Simulation summary

Within r²SCAN+rVV10, the reaction Ga(C2H5)3(g) → Ga(C2H5)2* + C2H5* (dissociative adsorption; Ga(C2H5)2 goes to the N atom and C2H5 to the In atom) at two top atoms that face each other across a trough (bare In and bare N) on clean InN (10-10) (lateral cell area of 1.61 nm²) is found to have a product-state bond length of the newly formed Ga–N bond of 1.94 Å and a product-state bond length of the newly formed C–In bond of 2.20 Å.